DFT results

Q: What does r²SCAN with spin-orbit coupling, by independent particles and with the shift to HSE06's gap, where absorption reaches 1 per μm give for ZnAlSbTe [#160] (gap: HSE06, wavelength: 589, thickness: 500) (remark: 0.44 eV above the gap)?
A: The photon energy at which the absorption coefficient reaches 1 μm⁻¹ with spin-orbit coupling is 2.28 eV.

Task: estimate the r²SCAN with spin-orbit coupling, by independent particles and with the shift to HSE06's gap, where absorption reaches 1 per μm result for TeSe2 [#5] (gap: HSE06, wavelength: 589, thickness: 500).
Answer: photon energy at which the absorption coefficient reaches 1 μm⁻¹ with spin-orbit coupling 0.82 eV

Q: What does r²SCAN with spin-orbit coupling, by independent particles and with the shift to G0W0's gap, where absorption reaches 1 per μm give for ordered CdTe0.5Se0.5 [#115] (gap: G0W0, wavelength: 589, thickness: 500)?
A: The photon energy at which the absorption coefficient reaches 1 μm⁻¹ with spin-orbit coupling is 1.47 eV.

Q: What does r²SCAN with spin-orbit coupling, by independent particles and with the shift to G0W0's gap, where absorption reaches 1 per μm give for ordered InTe0.5Se0.5 [#160] (gap: G0W0, wavelength: 589, thickness: 500)?
A: The photon energy at which the absorption coefficient reaches 1 μm⁻¹ with spin-orbit coupling is 1.04 eV.

Q: What does r²SCAN with spin-orbit coupling, by independent particles and with the shift to HSE06's gap, where absorption reaches 1 per μm give for Al2SiTe [#122] (gap: HSE06, wavelength: 1550, thickness: 500) (remark: 1.04 eV above the gap)?
A: The photon energy at which the absorption coefficient reaches 1 μm⁻¹ with spin-orbit coupling is 2.50 eV.

Q: What does r²SCAN with spin-orbit coupling, by independent particles and with the shift to HSE06's gap, where absorption reaches 1 per μm give for ZnBeTe2 [P-4m2] (gap: HSE06, wavelength: 589, thickness: 500) (remark: by direct transitions alone, 0.66 eV above the indirect gap)?
A: The photon energy at which the absorption coefficient reaches 1 μm⁻¹ with spin-orbit coupling is 2.89 eV.

Q: What does r²SCAN with spin-orbit coupling, by independent particles and with the shift to HSE06's gap, where absorption reaches 1 per μm give for cesium magnesium telluride (Cs2Mg2Te3) [#12] (gap: HSE06, wavelength: 589, thickness: 500) (remark: by direct transitions alone, 0.47 eV above the indirect gap)?
A: The photon energy at which the absorption coefficient reaches 1 μm⁻¹ with spin-orbit coupling is 2.93 eV.